CsRbO(11$\bar{2}$0) (R3m) (4.1 Å thin film) was studied in HSE06, where its ionisation energy equals 2.47 eV.

ordered Mg$_{0.5}$Hg$_{0.5}$S(010) (Cm) (10.3 Å thin film) was studied in r2SCAN, where its ionisation energy equals 6.24 eV.

Within HSE06, the (010) surface of Cr2O3 (Immm) (3.9 Å film) (remark: not the ground state) is found to have an ionisation energy of 5.98 eV.

Within r2SCAN+D4, a 2D slab of As (P$\bar{3}$m1) (1-layer slab) is found to have an ionisation energy of 5.67 eV.